Calculated properties

We ran LDA on a nanosheet of monoclinic Bi1 Se2 [C2/m] (number of layers: 2) and found that its EA is 4.27 eV.

We ran HSE06+D3 on a nanosheet of monoclinic Hf2 Pt2 S3 Se5 [Cm] (1-layer) (remark: doubtful) and found that its EA is 4.67 eV.